DFT results

| formula | symmetry | system | theory | remark | result | lab value |
|---|---|---|---|---|---|---|
| Ni$_2$Ga(11$\bar{2}$0) surface | P6$_3$/mmc | non-spin-polarized | r2SCAN | - | E$_{surf}$ 1.82 J m⁻² | - |
| Mg$_4$TeSe$_3$ | P$\bar{4}$3m | temperature: 300 | r2SCAN | - | maximum directional lattice thermal conductivity at 300 K from the Boltzmann transport equation with r2SCAN 14.84 W/m·K; Tr(κ$_L$)/3 of the isotopically pure material at 300 K (BTE, r2SCAN functional) 15.91 W/m·K; proportion of heat-carrying phonon scattering due to four-phonon interactions in an r2SCAN BTE calculation at 300 K 15.0 %; κ-weighted median phonon MFP (r2SCAN, BTE, 300 K) 99.6 nm; lattice thermal conductivity along the a axis at 300 K from the Boltzmann transport equation with r2SCAN 14.84 W/m·K; BTE-calculated b-direction phonon thermal conductivity κ$_{ph}$ at 300 K in r2SCAN 14.84 W/m·K | - |
| Zn$_2$SiO$_4$-III | - | - | r2SCAN | - | mass per unit volume 4.26 g/cc; energy relative to the most stable decomposition products 14 meV per atom; atomization energy per atom 4.93 eV/atom | Zn2SiO4 (willemite, R-3): density 4 g/cm³ (specific gravity) |
| MgZnS$_2$ | Pna2$_1$ | temperature: 300, grain: 20 | r2SCAN | - | κ$_L$ along c at 300 K (r2SCAN-BTE) 13.74 W/m·K | - |
| BaMg2 | P63/mmc | - | r2SCAN | - | theoretical band gap E$_g$ 0.00 eV | - |
| KTbZnO$_3$ | Cmcm | - | HSE06 | 4f levels left out | theoretical band gap E$_g$ 4.34 eV | - |
| LaPtIn(11$\bar{2}$1) surface | P$\bar{6}$2m | - | r2SCAN | - | E$_{surf}$ 0.98 J m⁻² | - |
| HgCd$_3$S$_4$ | P$\bar{4}$3m | - | HSE06 | - | heat of formation -0.64 eV/atom | - |
| Ca$_3$PN(110) surface | Pm$\bar{3}$m | - | r2SCAN | - | VBM depth below vacuum 1.96 eV | - |
| Sc$_3$Sb$_2$Se(01$\bar{1}$3) surface | P$\bar{3}$m1 | - | r2SCAN | - | work function φ 3.68 eV | - |
| LiCeF$_5$ | I4$_1$/a | - | the Bethe-Salpeter equation (on r2SCAN's bands) | - | Bethe-Salpeter binding energy E$_b$ of the first singlet exciton 1.961 eV; E(first non-dark singlet) − E(S$_1$) 15 meV | - |
| Hf6PtAl2 | P-62m | - | r2SCAN | - | heat of formation -0.53 eV/atom | - |